With r2SCAN meta-GGA, we obtain for Tm4O7BCl in P21/c, No. 14 a shear elastic modulus of 53.4 GPa, an E-modulus of 140 GPa, a Poisson ratio (ν) of 0.31, a mass density of 8.00 g/cm3, a bulk modulus (K) of 114 GPa and a universal anisotropic index of 1.7.
With r2SCAN meta-GGA, we obtain for the W-Mn-Pt compound WMnPt6 in P4/mmm, No. 123 an average Bader charge of W of 1.45 e, an average Bader charge of Mn of 1.09 e and an average Bader charge of Pt of -0.42 e.
With r²SCAN+U, we obtain for Na2Fe(CO3)(PO4) in P21/m an electron effective mass along [100] of 32 m0.
Calculations on Bi3Te4 in R-3m with r²SCAN+rVV10 yield a mean atomic volume of 34.5 Å³ per atom.
With r²SCAN+rVV10, we obtain for the lithium barium arsenide LiBaAs2 in Pnma, No. 62 a nearest-neighbour Li–As distance of 2.53 Å, a smallest arsenic–arsenic separation d_min of 2.62 Å and a nearest-neighbour Ba–As distance of 3.26 Å.
Calculations on the sodium thallium bismuth chloride Na2TlBiCl6 in R3, No. 146 with r²SCAN + SOC yield an energy separation of the spin-split valence bands of 0.00 meV, a valence-band spin-splitting strength αv of 0.09 eV Å, a conduction-band spin splitting Δc of 110 meV and a conduction-band spin-splitting coefficient α of 0.45 eV Å.
With r2SCAN meta-GGA, we obtain for the hafnium nickel palladium arsenide Hf3Ni2Pd2As4 in Pm, No. 6 a nearest-neighbour Ni–As distance of 2.37 Å, a nearest-neighbour Pd–As distance of 2.48 Å and a nearest-neighbour Hf–As distance of 2.58 Å.
With r²SCAN+rVV10, we obtain for the cesium lithium phosphide CsLi2P in R-3m, No. 166 a formation energy from the elements of -0.66 eV/atom.
Calculations on (ClF)(Cl2)2 in Cm with r²SCAN+rVV10 yield a b-axis hole effective mass of 2.0 m0, an effective hole mass along a direction tilted 5° from the normal to the a–b plane of 5.6 m0 and a hole effective mass mh* at 5° from [100] of 9.2 m0.
With r2SCAN meta-GGA, we obtain for the strontium silver arsenide SrAgAs in P63/mmc, No. 194 a C11 of 131 GPa, a C12 of 47.3 GPa, a C13 of 24.9 GPa, a C33 of 71.8 GPa and a C44 of 29.4 GPa.
Calculations on Fe3Mn3Te2O16 in P1, No. 1 with r²SCAN+U yield a nearest-neighbour Mn–O distance of 1.84 Å, a nearest-neighbour Te–O distance of 1.89 Å and a nearest-neighbour Fe–O distance of 1.94 Å.
Calculations on the Y-Zn compound Y5Zn2 in C2/c, No. 15 with r2SCAN meta-GGA yield a mean atomic volume of 28.0 Å³ per atom.